DFT results

Q: What does BEEF-vdW, on RPBE's structures give for the (0001) surface of Ta2GeB in P63/mmc?
A: The BEEF-vdW adsorption energy of CO is -2.49 eV.

Q: What does r2SCAN+U give for triclinic Y7Cu16CoO32 in P1, #1?
A: The modulus of rigidity is 68 GPa and the elastic modulus is 179 GPa.

Task: estimate the r2SCAN+rVV10 result for tetragonal GaGe2Sb in I-42d, #122.
Answer: volume per atom 25.7 A^3/atom

Q: What does DFT-r2SCAN give for the (010) facet of triclinic Ca2(Se2O5)(SeO3) in P-1, #2?
A: The γ_surf is 0.12 J m⁻².

Task: estimate the DFT-r2SCAN result for rhombohedral KNbO3 in R3m, #160.
Answer: electronic contribution to the dielectric constant from r2SCAN 4.87
Experiment gives KNbO3 (Amm2) an electronic permittivity of 4.5 (single crystal, at 1060 nm, square of refractive index at 1.06 um).

Q: What does r2SCAN+rVV10 give for a neutral missing S atom (v_S) in orthorhombic ordered ZnTe0.8S0.2 in Imm2, #44 (S-rich)?
A: The E_form is 3.69 eV.

Q: What does DFT-r2SCAN give for the (021) orthorhombic HfAu3 surface in Pmmn, #59?
A: The work function is 4.63 eV.

Q: What does HSE06+D3 give for tetragonal Li2BaGeO4 in I-42m, #121?
A: The theoretical smallest direct band-gap energy E_g,dir is 5.84 eV, the theoretical band gap including spin-orbit coupling is 5.74 eV, the ρ is 4.79 g/cm^3 and the energy above the convex hull of competing phases is 34 meV per atom.

Q: What does the study of adsorption in HSE06 (starting from r2SCAN's structures) give for the (10-11) rhombohedral Ba2Au17 surface in R-3m, #166 (remark: on one of two sides that nearly tie)?
A: The hybrid-DFT (HSE06) adsorption energy for *H is -0.005 eV, the HSE06 adsorption energy of CO is -0.33 eV and the HSE06 adsorption energy difference E_ads(H) − E_ads(CO) is 0.33 eV.

Q: What does DFT-r2SCAN give for tetragonal CaPt2Al2 in P4/nmm, #129?
A: The formation energy is -1.11 eV atom⁻¹.

Q: What does DFT-r2SCAN give for monoclinic MnRuSb6 in C2/m, #12?
A: The K_0 is 74 GPa.

Q: What does DFT-r2SCAN give for a neutral missing N atom (v_N) in hexagonal InZr3N2 in P6_3/mmc, #194 (N-rich)?
A: The E_form is 3.73 eV.

Q: What does r2SCAN+rVV10 give for the (001) surface of Y3Pd4Ga7 in C2/m?
A: The work function is 4.14 eV.

Task: estimate the r2SCAN+rVV10 result for rhombohedral CuSbP2Te6 in R-3, #148.
Answer: volume per atom 30.1 A^3/atom

Task: estimate the DFT-r2SCAN result for tetragonal Ti6ON2 in P4_2/mnm, #136.
Answer: formation energy -1.62 eV atom⁻¹

Task: estimate the DFT-r2SCAN result for the (10-2) surface of G-La2Si2O7 in P21/c.
Answer: IP 5.16 eV

Q: What does r2SCAN+rVV10 give for the (001) tetragonal NbAs surface in I4_1md, #109?
A: The γ_surf is 2.39 J m⁻².

Task: estimate the HSE06 with spin-orbit coupling result for cubic Sc4GeSe3 in Pm-3m, #221.
Answer: decrease in the HSE06 bandgap on including SOC 0.00 eV

Task: estimate the the study of a defect (r2SCAN, against HSE06's band edges) result for interstitial Ne in 14H-SiC in P3m1.
Answer: formation energy of the defect with the Fermi level at mid-gap, under growth conditions that favour it 6.35 eV and ΔE_f of the interstitial (E_F at mid-gap, μ of the pure element) 6.35 eV

Q: What does G0W0@r2SCAN give for monoclinic Cd2V2O7 in C2/m, #12?
A: The theoretical G₀W₀ quasiparticle band gap is 4.35 eV.

Q: What does the study of a defect (r2SCAN, against HSE06's band edges) give for Li at the Cd position (Li_Cd) in rhombohedral ordered Hg0.2Cd0.8S in R3m, #160?
A: The formation energy of the defect with the Fermi level at mid-gap, under growth conditions that favour it is 0.43 eV.

Q: What does DFT-r2SCAN give for rhombohedral Ba2LuBiO6 in R-3, #148?
A: The formation energy is -2.68 eV atom⁻¹.

Q: What does GW (G0W0@r2SCAN) give for monoclinic Rb3SmF6 in P2_1/c, #14 (remark: 4f levels left out)?
A: The theoretical electronic band gap is 10.53 eV.

Q: What does DFT-HSE06 give for HP-CsB5O8?
A: The formation energy is -2.52 eV atom⁻¹.

Task: estimate the DFT-r2SCAN result for the (010) monoclinic Nb5Mo surface in C2/m, #12.
Answer: γ_surf 2.36 J m⁻²

Task: estimate the r2SCAN+U result for Sr2LaFe2O7 in I4/mmm.
Answer: K_0 151 GPa

Task: estimate the DFT-r2SCAN result for the (111) half-Heusler MgNiBi surface in F-43m, #216 (spin-unpolarized).
Answer: γ_surf 0.90 J m⁻²

Q: What does r2SCAN+U give for triclinic Ba8ZnNi7F32 in P1, #1 (remark: the magnetic order is undecided)?
A: The magnetization M is 0.04 μB/atom.

Q: What does HSE06, as a correction to r2SCAN+rVV10 give for the (010) monoclinic Li2MgSiO4 surface in Pc, #7?
A: The ionization energy I from DFT-HSE06 is 7.11 eV and the EA (HSE06) is 0.15 eV.

Q: What does DFT-r2SCAN give for rhombohedral BaSiO3 in R-3m, #166?
A: The modulus of rigidity is 95 GPa and the elastic modulus is 236 GPa.

Q: What does DFT-r2SCAN give for the (212) surface of TaV3C in Pnma?
A: The work function is 4.41 eV.

Q: What does DFT-r2SCAN give for monoclinic ordered Sr0.875Ca0.125RhTeO6 in C2, #5?
A: The K_0 is 104 GPa.